First-principles data

| compound | case | method | remark | result |
|---|---|---|---|---|
| protolysis reaction TiF$_{4}$(g) + (CH$_{3}$)$_{3}$CNH$_{2}$(g) → Ti((CH$_{3}$)$_{3}$CNH)F$_{3}$(g) + HF(g) | - | PW6B95-D3(BJ)//ωB97X-D3(BJ) | the same calculation in ωB97M-V missed its lab check on transition metals' reaction enthalpies | heat of reaction ΔH at 298 K 70.6 kJ mol⁻¹ |
| α-quartz silicon dioxide | $\mathrm{Cu_{Si}}$ defect, total magnetization (μB): 3 for q = 0, 2 for q = -1 | r2SCAN | such values missed their lab check | emission FWHM at 0 K for electron capture in charge state 0 0.55 eV; emission bandwidth at 0 K for hole capture by a center of charge -1 0.52 eV |
| gas-phase reaction [LiCl]2 → 2 LiCl | - | a collision-limit estimate on CCSD(T)//PBE0-D3(BJ) | not checked against measurements | log10 k$_{∞}$ (s⁻¹), upper bound, 200 °C -6.7; log10 k$_{∞}$ (s⁻¹), upper bound, 300 °C -2.7; log10 k$_{∞}$ (s⁻¹), upper bound, 400 °C 0.1 |
| gas-phase dissociation Mo(NtBu)2Cl⁻ → Mo(NtBu)Cl⁻ + NtBu | - | ωB97M-V//ωB97X-D3(BJ) | not checked against measurements; far from the other functionals | E$_{diss}$ at 0 K 4.67 eV |
| Si–N scission reaction between F⁻ and a water-solvated silicon nitride cluster (SiF$_{3}$-NH$_{2}$) | associative pathway, 3 additional explicit waters, etchant concentration 1 mol/L | DLPNO-CCSD(T)/CBS//B3LYP-D4 plus ωB97M-V/SMD solvation | this method missed its lab check | free energy of the pre-reaction complex with respect to the isolated reactants at 25 °C 41.8 kJ mol⁻¹; Gibbs energy change from the separated reactants to the first intermediate (adduct) at 25 °C -25.9 kJ mol⁻¹; ΔG‡(TS2) with respect to the separated reactants for Si–O bond formation at 25 °C 16.0 kJ mol⁻¹; G$_{rel}$ of intermediate 2 (adduct, 25 °C, reference: reactants at infinite separation) 18.8 kJ mol⁻¹; Int3 adduct free energy vs. free reactants (25 °C) -68.9 kJ mol⁻¹; free energy of the Si–N bond-breaking transition state TS4 relative to the isolated reactants at 25 °C -35.1 kJ mol⁻¹ |
| gaseous Hf2(NMe2)8 in the saturated vapor over solid Hf2(NMe2)8 | molecular crystal in the C2/c structure, primitive cell of 2 formula units | PBE0-D4//rev-vdW-DF2 | the same calculation in rev-vdW-DF2 missed its lab check on differences between like compounds; melting and decomposition are ignored; this method overstates metal-organics' vapor pressures, on average over tenfold; a very soft mode may overstate the entropy and pressure | mole fraction at T(P$_{vap}$ = 1 Torr) 7.6e-12 |
| the gas-phase reaction CoCp2 + Si(NH2)4 → Co(NHSi(NH2)3)Cp + CpH | second reactant: a molecular model of an amino group; surface modeled: silicon nitride | PW6B95-D3(BJ)//ωB97X-D3(BJ) | not checked against measurements; another of the model's groups binds in the highest saddle, which may lie too low | enthalpy of the doublet transition state relative to the separated reactants at 298 K 112.2 kJ mol⁻¹ |
| H-transfer step from adsorbed CH$_{3}$ to the Pt(111) surface, CH$_{3}$* → CH$_{2}$* + H* | - | optB88-vdW//rev-vdW-DF2 | not checked against measurements | reaction energy relative to isolated adsorbed species, without coadsorbate interactions 0.22 eV |